Simulation summary

Crystal & Symmetry & System & Theory & Remark & Near-Fermi-level density of states (DOS, window half-width ≈ 0.4 eV) [states/eV per atom] \\
\hline
fcc palladium & - & - & SCAN & doubtful & 1.527 \\
LaRu$_{3}$Si$_{2}$ & P6/mmm & Ga substituting for Si (Ga$_{Si}$), Ga doping level: 25% & PBE & - & 0.904 \\
Cs$_{2}$Os$_{4}$O$_{11}$N & P1 & dopants on mutually distant sites & rVV10 & - & 0.549 \\
PdHf$_{2}$ & Fm$\bar{3}$m & neutral O interstitial (O$_{i}$), supercell size: 24 atoms & r²SCAN & - & 1.109 \\